SnPbSi6 (#160) by DFT (PBE) -> formation energy 0.2 eV per atom
TiVO4 (#119), initial structure: F222 by DFT (PBEsol) -> formation energy -2.8 eV per atom
VRuSi (F-43m) by DFT (PBE) -> formation energy -0.2 eV per atom
VSnSe2S2 (#156) by DFT (r2SCAN) (remark: doubtful: it includes the strain energy of another functional's geometry) -> formation energy -0.6 eV per atom